Computed values

compound	case	theory	remark	result
hydroxylated α-Al2O3(0001) with a bridging OH density of 15.3 nm⁻²	band of the antisymmetric Al-C stretch of CH3 bonded to Al (the lower in wavenumber of 2 such; 2 modes per cell) at the reacting site after the step O-SiMe3* + Al2Me6 → O-Al2Me5* + SiMe4 (earlier: SiMe3(NMe2) binds at O-H and loses NMe2 as HNMe2), in-plane cell area of 1.4 nm²	r2SCAN+rVV10	such values missed their lab check in r2SCAN+rVV10; the product may have lower forms; less sure, as it couples to atoms that were held	harmonic vibrational frequency of the band's lowest mode 569 1/cm; max. harmonic freq. in the band 596 1/cm; harmonic vibrational wavenumber for light polarised along the surface normal 572 1/cm; harmonic wavenumber for an electric field parallel to the surface 594 1/cm
non-crystalline Ga-Zn oxide of metal composition Ga:Zn = 1:1	O atom (bonded to 1 Ga and 2 Zn; 3.42 Å from the defect) at interstitial H (charge +1; as a hydroxyl; nearest metals Ga at 2.4 Å, Zn at 2.4 Å, Ga at 3.0 Å, Zn at 3.1 Å and Zn at 3.5 Å)	LAK on r2SCAN geometries	such values missed their lab check; a learned potential made the glass; the sign means little, as η is near 1	¹⁷O QCC (C_Q) 3.95 MHz